Compound; Space group; Functional; Random-phase-approximation (RPA) formation energy [eV atom⁻¹]; Cohesive energy E_coh from ACFDT-RPA [eV atom⁻¹]
YPtAl2 intermetallic; Cmcm, no. 63; the RPA on formation and cohesion (on r2SCAN's orbitals); -1.06; 5.13